According to r2SCAN+rVV10, O3Rb2Sn2(01-15) (No. 166) has a surface energy of 0.55 J/m2. According to DFT-r2SCAN, AlHfZn (No. 74) has a density of 9.07 g/cm³, an energy above competing phases of -6 meV/atom, a cohesive energy of 4.24 eV/atom and a states at Fermi level of 0.51 per eV per atom. At the DFT-HSE06 level, GaO6Sc3 (No. 148) shows a least vertical distance from the electrons' band to the next, near its edge, in HSE06, up to 5 eV of 0.15 eV. At the DFT-r2SCAN level, BaIn(010) (No. 63) shows a surface energy of 0.38 J/m2. At the DFT-r2SCAN level, an isolated Mo impurity in ordered Ta0.5Nb0.5C (No. 166) shows a heat of solution of Mo of 0.24 eV, a heat of solution of Mo at saturation of 0.56 eV and a change of volume by one atom of Mo of -1.7 Å³. According to r2SCAN+U, MgNiO2 (No. 123) has a magnetic moment of 0.00 μB/atom. At the DFT-HSE06 level, BiS3Sc (No. 161) shows a calculated band gap of 2.43 eV. According to r2SCANh, Al2CuMg28NaO32 (No. 65) has a formation energy of -2.90 eV/atom. At the DFT-HSE06 level, CaO4ScY (No. 62) shows a calculated band gap of 5.21 eV. According to DFT-HSE06, CaNb3O6 (No. 71) has a calculated least direct gap of 0.53 eV, a calculated band gap with spin-orbit coupling of 0.50 eV, a density of 5.70 g/cm³ and an energy above competing phases of 23 meV/atom. According to r2SCAN+rVV10, Cs2F5Sb (No. 63) has a magnetic moment of 0.00 μB/atom. According to DFT-r2SCAN, GePd3Sr4 (No. 38) has a magnetic moment of 0.00 μB/atom. According to r2SCAN+rVV10, the (001) surface of SnBrF (P4/nmm) (remark: the crystal distorts in a learned potential) has a semilocal electron affinity of 4.64 eV and a semilocal ionisation energy of 6.83 eV. According to r2SCANh, Li2Nb4O11 (No. 15) has a magnetic moment of 0.00 μB/atom. According to r2SCAN+U, Mo2O13V4 (No. 12) has a density of 4.31 g/cm³ and a states at Fermi level of 0.23 per eV per atom. According to DFT-r2SCAN, CaThRh4 (F-43m) has a bulk modulus of 159 GPa. According to r2SCAN+rVV10, Cu4IS3 (No. 31) has a density of 5.18 g/cm³, an energy above competing phases of 25 meV/atom, a cohesive energy of 3.65 eV/atom and a states at Fermi level of 0.74 per eV per atom. At the DFT-HSE06 level, patronite S4V shows a calculated band gap of 2.47 eV. In experiments on S4V (C2/c), the band gap is 1.0 eV (approximate). At the DFT-HSE06 level, ordered BaZr0.75Ti0.25O3 (No. 229) shows a calculated band gap of 4.17 eV. According to r2SCAN+rVV10, Ba2SnTe3 (P-3m1) has a volume of 39.4 Å³/atom. At the DFT-r2SCAN level, CoCu (No. 156) shows a shear modulus of 76 GPa and a Young's modulus of 200 GPa. At the DFT-HSE06 level, ordered Mg0.25Hg0.25Zn0.5Se (No. 82) shows a calculated least direct gap of 1.92 eV and a calculated band gap with spin-orbit coupling of 1.79 eV. According to DFT-r2SCAN, the (041) surface of Sc5Rh2Al4 (Pbam) has a work function of 3.71 eV. At the DFT-r2SCAN level, B2 CoTi (No. 221) shows an elongation of the equilibrium shape of 1, a flatness of the equilibrium shape of 1, a mean surface energy of the equilibrium shape of 2.345 J/m², a formation energy of a 5 nm particle of -0.155 eV per atom and a sphericity of the equilibrium shape of 0.93.